TiW [Cmmm]; r²SCAN; net moment 0.0 μB per atom
O3 Pb2 Tl2 [P2₁/c, no. 14]; r²SCAN; net moment 0.0 μB per atom